Simulation summary

* amorphous 3:2:1 indium-gallium-zinc oxide, Zn atom (bonded to 5 O; 3.83 Å from the defect) at an O vacancy holding two H (charge 0; as two H on metals; the missing O was bonded to 2 In, 1 Ga and 1 Zn; nearest metals Zn at 1.7 Å, Ga at 2.0 Å, In at 2.8 Å, In at 2.8 Å and In at 3.2 Å): DFT (r2SCAN) (remark: such values missed their lab check; a learned potential made the glass; includes a lasting rearrangement of the glass) ⁶⁷Zn quadrupolar coupling constant C_Q -22.9 MHz, electric field gradient asymmetry parameter 0.68
* initially clean amorphous HfO2 in which O is replaced by 2 Br, 0.8 per square nanometre, recoil ejection of Hf from the surface, kick along the outward normal to the Hf atom, which has 5 Hf-O and 1 Hf-Br bonds to the surface and lies 1.65 Å below the highest atom, 1.19 nm² cell at 0 K: r2SCAN molecular dynamics (remark: not checked against measurements; it probably comes clear as an ion, and the cost of making it neutral is counted; it passes close to another atom; a learned potential made the glass) threshold recoil energy at which the Hf leaves as HfBrO2 18.7 eV
* adsorbed Al(C2H5)2Br on the Al-terminated ZrAl3(110) slab in the D0₂₃ structure: detailed balance with unit sticking on r2SCAN+rVV10//rev-vdW-DF2 (remark: the same calculation in rev-vdW-DF2 missed its lab check on binding energies; some starts fell apart, so it may be short-lived) log10 k_des (s⁻¹) at 200 °C -1.0, log10 k_des (s⁻¹) at 300 °C 2.2, log10 k_des (s⁻¹) at 400 °C 4.5
* hafnon (HfSiO4), pair made of the O vacancy and B replacing Si (VO–BSi), charge +1, atom: O with 1 B at 1.38 Å and 2 Hf at 2.21 to 2.40 Å, 1.4 Å from the defect: DFT (r2SCAN) ground-state partial charge on oxygen from Bader analysis -1.51 e, O Bader charge variation ΔQ with respect to the perfect lattice -0.03 e
* hcp Ru, (10-15)[1-210] symmetric tilt GB, pulled along its normal at 0 K with the lateral lattice held, 60-site bicrystal 2.7 Å across at its narrowest with boundaries 12 Å apart: RPBE (remark: not checked against measurements) change in ideal tensile strength relative to the perfect crystal pulled the same way in its primitive cell -34.0 %
* pristine Pt(111), ordered monolayer of the phosphonic acid C6H7O3P (R-PO(OH)2 → RPO3H* + ½ H2, R = phenyl), 3.75 molecules per nm², 1 per cell: optB88-vdW on rev-vdW-DF2 geometries (remark: not checked against measurements) reaction energy per molecule relative to the uncoated surface and gas-phase molecules (negative = favorable) -1.40 eV
* N2 Ta1 Ti1 in I41/amd, vacancy-mediated Rh diffusion on the N sublattice, an ordered alloy: optB86b-vdW on r2SCAN geometries (remark: the same calculation in r2SCAN missed its lab check) Ea for diffusion at constant cv 2.13 eV
* Si(100)-(2×1):H surface (one H per dimer atom) after substitution of Br for H at 3.4 sites/nm², recoil ejection of SiBr from the surface, kick along the outward normal to the group SiBr as a whole, which has 3 Si-Si bonds to the surface and whose Si lies 2.07 Å below the highest atom, 1.18 nm² cell at 0 K: r2SCAN molecular dynamics (remark: not checked against measurements) estimated outward kinetic energy of the ejected SiBr after a recoil of 20.1 eV 9.78 eV
* [Ti(C3H2O4)2(OH)(H2O)]− in water, octahedral, singlet, ligand bound by 4 carboxyl O; ligand, in any protonation state: malonate: ωB97M-V/SMD//B3LYP-D4 with no outer waters min. Wiberg BO for Ti–O(carboxyl) 0.53, WBI_max for Ti–O(carboxyl) 0.69, WBO(Ti–OH) 1.06, Wiberg index of the titanium–water bond 0.32
* bare Al(111), ordered monolayer of the thiol C4H10S (R-SH → RS* + ½ H2, R = butyl), 3.63 molecules per nm², 1 per cell: rev-vdW-DF2 (remark: this kind of calculation missed its lab check; such changes were mostly too negative; a thicker slab binds a little more weakly) work function change upon coating -0.85 eV
* Co1 Si2 in Fm-3m, randomly distributed substitutional Co on Si sites, 5.8 per 100 lattice sites, or 9% of the Si sites, begun with parallel moments: r2SCAN on PBEsol geometries (remark: this functional tends to overestimate metals' moments) average magnitude of the atomic magnetic moments 0.16 μ_B, maximum absolute atomic magnetic moment 1.86 μ_B
* heterostructure of SiO2 on 4H-SiC with (1-100) substrate orientation, Si atom (bonded to 3 O at 1.66 to 1.71 Å and 1 Si at 2.48 Å; 1.3 Å from the defect's centre; 5.4 Å into the amorphous SiO2 from the interface) at an O vacancy (charge 0; 5.4 Å into the amorphous SiO2 from the interface) in a stack: HSE06 ΔSCF (remark: atoms' shifts narrowly missed their lab check; one small model of the interface; the frozen core made Si's shifts 12% too large in test molecules; includes this model's interface dipole) ΔBE(Si 2p) vs. the interior average of defect-free 4H-SiC 2.48 eV
* a single Al adatom at a close-packed step of Nb(110): transition-state theory on RPBE with PBEsol's prefactor (remark: the same calculation in r2SCAN+rVV10 missed its lab check on barriers; the slab's magnetism may be an artefact) Γ_hop per path on the terrace at 25 °C 3.5e+08 s⁻¹, Γ_hop per path on the terrace at 100 °C 2.2e+09 s⁻¹, Γ_hop per path on the terrace at 250 °C 1.8e+10 s⁻¹, Γ_hop per path on the terrace at 400 °C 5.7e+10 s⁻¹
* amorphous 1:1:4 indium-gallium-zinc oxide, O atom (neighbours Ga at 1.85 Å (which has 4 O), Ga at 1.86 Å (3 O), Zn at 1.99 Å (5 O); 2.97 Å from the defect) at an O vacancy holding one H (charge 0; as H on metal; the missing O was bonded to 1 Ga and 2 Zn; nearest metals Zn at 1.7 Å, Ga at 1.8 Å, Zn at 2.1 Å, Zn at 3.1 Å and Zn at 3.2 Å): HSE06 on r2SCAN geometries (remark: not checked against measurements; a learned potential made the glass; it may ionize in a larger cell; this form is never the stable one in HSE06) isotropic ¹⁷O hyperfine constant a_iso -56.8 MHz, ¹⁷O hyperfine tensor eigenvalue closest to zero -48.2 MHz, principal ¹⁷O hyperfine coupling constant of intermediate magnitude -48.5 MHz, largest-magnitude principal component of the oxygen-17 hyperfine interaction -73.5 MHz
* Al1 Mo3 in Pm-3n, Cr3Si-type structure, in shear on (011) along [100], other stresses relaxed: DFT (r2SCAN) strain normal to the shear plane at 21% shear strain 0.8 %, strain normal to the shear plane at 24.5% shear strain 1.1 %, strain normal to the shear plane at 28% shear strain 1.4 %, strain normal to the shear plane at 31.5% shear strain 1.9 %, strain normal to the shear plane at 35% shear strain 2.4 %
* wurtzite GaN, Hg replacing Ga (HgGa), charge +1, spin 1, about Cs symmetry, nucleus: N with 3 Ga at 1.91 to 1.95 Å and 1 Hg at 2.12 Å, 3.57 Å from the atom with the most spin, mean of 2 alike: hybrid DFT (HSE06) ¹⁴N isotropic hyperfine coupling constant 1.87 MHz, ¹⁴N anisotropic hyperfine constant b (A∥ = a + 2b) 3.54 MHz, e²Qq/h (¹⁴N) 1.58 MHz, asymmetry parameter η 0.20, net spin within the atom's Voronoi cell 0.163 electrons, s-orbital spin population in the atom's PAW sphere 0.004 electrons
* Zr(NMe2)4 adsorbed on fluorinated anatase TiO2(101), with 5.2 terminal F and 5.2 bridging F per nm², coverage 0.86 per nm², reacted: ZrC8H24N4F (with F from the surface, on F and Ti): rev-vdW-DF2//r2SCAN+rVV10 (remark: not checked against measurements; other products may be lower) reactive adsorption energy relative to the gas-phase molecule (negative = exothermic) -1.74 eV
* bare monoclinic ZrO2(-111), surface Zr atom (bonded to 6 O, and to C of the adsorbate; 0.9 Å below the adsorbate-free surface's top heavy atom) beside intact adsorbed AlMe2Cl, coverage 0.75 per nm²: PBEsol ΔSCF on r2SCAN+rVV10 geometries (remark: its lab check passed, but had no case like this; its calibration, in a metal, may not carry over; less sure for a transition metal in a compound) Zr 3d5/2 BE (vs. E_vac of the adsorbate-free surface, one-point calibration to experiment) 186.53 eV
* amorphous In-Zn oxide (In:Zn = 1:3), In atom (bonded to 5 O; 2.99 Å from the defect) at interstitial H (charge -1; as a hydroxyl; nearest metals Zn at 2.4 Å, Zn at 2.9 Å, In at 2.9 Å, Zn at 2.9 Å and In at 3.0 Å): DFT (r2SCAN) (remark: such values missed their lab check, which had only other elements; a learned potential made the glass; it may ionize in a larger cell; metals trap two of the electrons, and in HSE06 such forms are almost never as stable as charge +1; includes a lasting rearrangement of the glass) ¹¹⁵In quadrupolar coupling constant C_Q -181 MHz, electric field gradient asymmetry parameter 0.22
* wurtzite AlN in P63mc, pair made of C replacing N and C replacing N (CN–CN), charge -1, spin 1/2, about Cs symmetry, nucleus: Al with 3 N at 1.90 to 1.91 Å and 1 C at 1.91 Å, 3.63 Å from the atom with the most spin, mean of 2 alike: hybrid DFT (HSE06) e²qQ/h of ²⁷Al -8.02 MHz, asymmetry parameter η 0.14, net spin within the atom's Voronoi cell 0.002 electrons, s-orbital spin population in the atom's PAW sphere -0.002 electrons, p-orbital spin population in the atom's PAW sphere -0.002 electrons, d-projected spin magnetization within the atom's PAW sphere 0.002 electrons
* ZrSiO4 in I41/amd, La on Zr's site next to N on O's site, charge 0, spin 1, about Cs symmetry, nucleus: O with 1 Si at 1.60 Å and 2 Zr at 2.14 to 2.27 Å, 2.69 Å from the atom with the most spin, mean of 2 alike: DD-PBE0 on HSE06 geometries (remark: the ground state is unsure; the sign means little, as η is near 1) ¹⁷O CQ 2.43 MHz
* amorphous oxide of Ga and Zn in the atomic ratio 2:1, Ga atom (bonded to 5 O; to 4 O without the defect; 3.68 Å from the defect) at an O vacancy with one H 3.6 Å away (charge -1; as H on metal; the missing O was bonded to 2 Ga and 1 Zn; the metals nearest to the vacant site are Ga at 1.5 Å, Ga at 1.6 Å, Zn at 2.1 Å, Ga at 3.2 Å and Ga at 3.2 Å): HSE06 on r2SCAN geometries (remark: such values missed their lab check; a learned potential made the glass; metals trap two of the electrons; includes a lasting rearrangement of the glass) ⁷¹Ga quadrupolar coupling constant C_Q 16.9 MHz
* amorphous oxide of In and Zn in the atomic ratio 2:1, O atom (neighbours In at 2.11 Å (which has 5 O), In at 2.13 Å (5 O), In at 2.14 Å (5 O), Zn at 2.29 Å (3 O); 3.41 Å from the defect) at an O vacancy holding one H (charge -1; as H on metal; the missing O was bonded to 4 In; nearest metals In at 1.7 Å, In at 2.4 Å, In at 2.5 Å, In at 2.5 Å and Zn at 2.8 Å): HSE06 on r2SCAN geometries (remark: such values missed their lab check; a learned potential made the glass; it may ionize in a larger cell; metals trap two of the electrons, and in HSE06 such forms are almost never as stable as charge +1; includes a lasting rearrangement of the glass) ¹⁷O quadrupole coupling constant (C_Q) 3.67 MHz, electric field gradient asymmetry parameter 0.65
* amorphous oxide of Ga and Zn in the atomic ratio 5:1, O atom (bonded to 3 Ga at 1.79 to 1.93 Å), defect-free, quenched sample 8: r2SCAN with semicore states (remark: such values missed their lab check; a learned potential made the glass) ¹⁷O quadrupole coupling constant (C_Q) 5.34 MHz